Computed values

| compound | system | method | theoretical band gap at Γ for a periodic sheet of 94 atoms [eV] |
|---|---|---|---|
| one CO2 molecule on free-standing monolayer h-BN with a ten-atom hole (two fused rings) whose 8 rim atoms each carry one H | the relaxed defect's two sides differ, and one is called the upper, in its physisorption well on the upper side | HSE06-D3(BJ) on r²SCAN+rVV10 geometries | 5.58 |